Calculated properties

According to r²SCAN+rVV10, CdSn2O5 (cadmium tin oxide) (space group C2/c) has a G-modulus of 61 GPa and a modulus of elasticity in tension of 163 GPa.
At the r²SCAN level, the Ti-Cu-Al compound Ti2CuAl5 (space group Pmmm) (spin-orbit: if heavy) shows a phonon-limited resistivity at room temperature along the most conductive direction (r2SCAN, with any spin-orbit correction) of 6.62 micro-ohm cm, a resistivity along the most resistive direction divided by that along the least resistive (r²SCAN, any spin-orbit correction included) of 1.73, a ρ_ph(77 K) from Ziman's formula (r2SCAN, with any SOC correction) of 0.68 micro-ohm cm, a temperature coefficient of the phonon-limited resistivity at room temperature (r2SCAN, with any spin-orbit correction) of 0.412 % per K, a Drude relaxation time at room temperature (r2SCAN, with any spin-orbit correction) of 27.4 fs and a r2SCAN plasma energy including any spin-orbit correction of 4.62 eV.
According to r²SCAN, a C2 N4 Si5(001) slab (space group Cm) (remark: may be polar) has an E_surf of 3.21 J m⁻².
When NiS2 (Pa-3) is measured, the band gap is 0.27 eV. According to HSE06, pyrite-type nickel disulphide (space group Pa-3) has a calculated band-gap energy of 2.25 eV.